Within LAK on r²SCAN geometries, a Ga atom (bonded to 5 O; 3.99 Å from the defect) at interstitial H (charge -1; as H on metal; nearest metals Ga at 1.7 Å, Zn at 1.7 Å, Ga at 3.0 Å, Ga at 3.1 Å and Ga at 3.2 Å) in non-crystalline Ga-Zn oxide of metal composition Ga:Zn = 5:1 (remark: such values missed their lab check; a learned potential made the glass; usually not the lowest form at this charge; includes a lasting rearrangement of the glass) is found to have a ⁷¹Ga quadrupolar coupling constant C_Q of 15.0 MHz.